First-principles data

Within hybrid DFT (HSE06), Lu6In2N (space group #225) (remark: doubtful: it includes the strain energy of another functional's geometry) is found to have an enthalpy of formation of -0.66 eV per atom.
La4AgO7 (space group C2/m) was studied in DFT (r2SCAN), where its enthalpy of formation equals -3.18 eV per atom.
LaRuMnSi2 (space group #119) was studied in hybrid DFT (HSE06) (remark: doubtful: it includes the strain energy of another functional's geometry), where its enthalpy of formation equals -0.74 eV per atom.
Cd2Hg2SeTe3 (space group #156) was studied in DFT (PBEsol), where its enthalpy of formation equals -0.28 eV per atom.
Within DFT (PBEsol), CaScAg2Ge2 (space group #164) is found to have an enthalpy of formation of -0.52 eV per atom.
SmSF (space group #129) was studied in DFT (PBEsol), where its enthalpy of formation equals -2.81 eV per atom.
Within hybrid DFT (HSE06), Ta2MoSi2C5 (space group #156) (P3m1 order with 21% unlike pairs) (remark: doubtful: it includes the strain energy of another functional's geometry) is found to have an enthalpy of formation of 0.13 eV per atom.
Within DFT (PBEsol), SnSi3O8 (space group #5) is found to have an enthalpy of formation of -2.50 eV per atom.
W2Pt3 (space group I4/mmm) was studied in PBEsol+SOC (remark: doubtful: it includes the strain energy of another functional's geometry), where its enthalpy of formation equals -0.24 eV per atom.
GdY3Ti4O12 (space group #6) was studied in SevenNet-0 (machine-learned potential) (remark: not the ground state), where its enthalpy of formation equals -3.25 eV per atom.
Within hybrid DFT (HSE06), RhSi2 (space group #225) is found to have an enthalpy of formation of -0.61 eV per atom.
Within mBEEF, V4WC4N (space group #166) is found to have an enthalpy of formation of -0.43 eV per atom.
Hg2SiTe4 (space group P1) was studied in PET-MAD-S 1.6 (machine-learned potential), where its enthalpy of formation equals -0.12 eV per atom.
SnSi4O9 (space group #5) was studied in hybrid DFT (HSE06), where its enthalpy of formation equals -2.56 eV per atom.
Y8C2BiSb3 (space group #38) was studied in PET-OMat-S (machine-learned potential), where its enthalpy of formation equals -0.80 eV per atom.
Within optB88-vdW, La2Au6Si (space group #164) is found to have an enthalpy of formation of -0.58 eV per atom.
CoSn8 (space group #189) was studied in r2SCAN+rVV10, where its enthalpy of formation equals 0.12 eV per atom.
Within PBEsol+D3(BJ), MgAu5P (space group #123) is found to have an enthalpy of formation of -0.15 eV per atom.
TlPbGeO3F (space group P-6m2) was studied in AM05 (remark: doubtful: it includes the strain energy of another functional's geometry), where its enthalpy of formation equals -1.21 eV per atom.
Ba2Pt2Au2BiAsSn2 (space group Pm) was studied in DFT (PBEsol), where its enthalpy of formation equals -0.72 eV per atom.
Within MS0, BTl3Al3Sb7 (space group #160) (remark: doubtful: it includes the strain energy of another functional's geometry) is found to have an enthalpy of formation of 0.10 eV per atom.
Au2CdSnS4 (space group #31) was studied in DFT (r2SCAN), where its enthalpy of formation equals -0.32 eV per atom.
Ti5TaPt6 (space group Cmmm) was studied in BEEF-vdW (remark: doubtful: it includes the strain energy of another functional's geometry), where its enthalpy of formation equals -0.80 eV per atom.
PbCd2S3 (space group P3m1) was studied in hybrid DFT (HSE06), where its enthalpy of formation equals -0.59 eV per atom.